According to r²SCAN+rVV10, titanium nitride (100) deposited on magnesium metavanadate (201) (remark: this method failed a lab check: work of separation) has a W$_{sep}$ of 1.19 J m-2.
According to r²SCAN+rVV10, palladium monotelluride (10$\bar{1}$0) deposited on barium magnesium tungstate (110) (remark: this method failed a lab check: work of separation) has a W$_{sep}$ of 0.55 J m-2.
At the r²SCAN+rVV10 level, the bixbyite-structured indium oxide (110)–cadmium(0001) interface (remark: this method failed a lab check: a work of adhesion's change between two substrates) shows a W$_{sep}$ of 1.05 J m-2, an adhesion energy W$_{ad}$ (capped at twice the metal's surface energy) of 0.92 J m-2 and a Young–Dupré contact angle of 0 degrees.
At the r²SCAN+rVV10 level, scandium arsenide (100) deposited on silver indium selenide (103) (remark: this method failed a lab check: work of separation) shows a W$_{sep}$ of 0.65 J m-2.
According to r²SCAN+rVV10, lead sulfide (100) deposited on zinc ferrite (100) has a W$_{sep}$ of 1.13 J m-2, a shortest interfacial contact distance of 2.22 angstrom and an interface dipole of -1.28 eV.
According to r²SCAN+rVV10, a two-layer LiNH$_{3}$I slab has a work of separation W$_{sep}$ of 0.291 J m-2, an in-plane interlayer spring constant per unit area (k$_{∥}$) of 12.0 GPa/nm and a vertical gap between the layers' outermost atomic centres of 0.789 angstrom.
At the r²SCAN+rVV10 level, barium stannate (100) deposited on monoclinic alumina(100) shows a W$_{sep}$ of 2.07 J m-2, a shortest interfacial contact distance of 1.93 angstrom and an interface dipole of -0.75 eV.
At the r²SCAN+rVV10 level, lanthanum fluorosulfide (001) deposited on Ba$_{3}$P$_{2}$O$_{8}$(0001) shows a W$_{sep}$ of 0.26 J m-2, a shortest interfacial contact distance of 3.39 angstrom and an interface dipole of 0.47 eV.
At the r²SCAN+rVV10 level, Ti$_{5}$Al$_{2}$C$_{3}$(0001) deposited on tin telluride (111) (remark: this method failed a lab check: work of separation) shows a W$_{sep}$ of 2.75 J m-2.
At the r²SCAN+rVV10 level, the ceria(110)–bismuth(0001) interface (remark: this method failed a lab check: a work of adhesion's change between two substrates) shows a W$_{sep}$ of 0.45 J m-2, an adhesion energy W$_{ad}$ (capped at twice the metal's surface energy) of 0.45 J m-2 and a Young–Dupré contact angle of 64 degrees.
According to r²SCAN+rVV10, Ba$_{2}$ZnO$_{3}$(010) deposited on InGaAs$_{2}$(100) [zincblende (110)] has a W$_{sep}$ of 0.56 J m-2, a shortest interfacial contact distance of 2.08 angstrom and an interface dipole of -2.13 eV.
According to r²SCAN+rVV10, Sr(001) on MoSi-ended Mo3Si(001) (A15 structure) has a W$_{sep}$ of 2.00 J m-2, an adhesion energy W$_{ad}$ (capped at twice the metal's surface energy) of 0.84 J m-2, a Young–Dupré contact angle of 0 degrees and a vertical distance across the interface of 2.43 angstrom.
According to r²SCAN+rVV10, Ti$_{6}$O(0001) deposited on gallium antimonide (111)A (remark: this method failed a lab check: work of separation) has a W$_{sep}$ of 2.76 J m-2.
At the r²SCAN+rVV10 level, tantalum disilicide (10$\bar{1}$0) deposited on calcium zirconate (001) (remark: this method failed a lab check: work of separation) shows a W$_{sep}$ of 1.78 J m-2.
According to r²SCAN+rVV10, Fd-3m MgCu2(100) on Cmcm Zr3AlN(010) has a W$_{sep}$ of 3.32 J m-2, a shortest interfacial contact distance of 2.48 angstrom and an interfacial contact potential of 0.34 eV.
At the r²SCAN+rVV10 level, cubic strontium zirconate (110) deposited on aluminum arsenide (110) shows a W$_{sep}$ of 1.97 J m-2, a shortest interfacial contact distance of 1.77 angstrom and an interface dipole of -1.35 eV.